compound  system  theory  remark  result
antipolar orthorhombic (Pbca) HfO2 co-doped with 6.25 cat.% Al and 6.25 cat.% P  cell and ions relaxed to zero stress, single Hf28Al2P2O64 SQS cell  r2SCAN+rVV10  -  Q_Bader(Al), mean 2.59 e; Q_Bader(Hf), mean 2.73 e; Q_Bader(P), mean 3.84 e; Q_Bader(O), mean -1.39 e
LaCl3(10-10)  reaction La(CF3COO)* + 2 Cl* → La vacancy + LaCl2(CF3COO)(g) at a top La atom (originally bonded to 8 Cl), lateral cell area of 1.96 nm²  HSE06-D3(BJ)//r2SCAN+rVV10  not checked against measurements  E_des(etch product) 5.22 eV